Simulation summary

rev-vdW-DF2 run on clean Si(111)-2×2 with adatoms, band of the twist of SiH2 bonded to two Si (mixed with the rock of SiH3 bonded to Si; one mode per cell) at the reacting site after the step Si2H6(g) → Si2H5* + H* (at an adatom and the nearest rest atom (bare Si and bare Si)), 1.5 nm² cell (remark: the product may have lower forms) finished: band position (harmonic approximation) = 650 cm^-1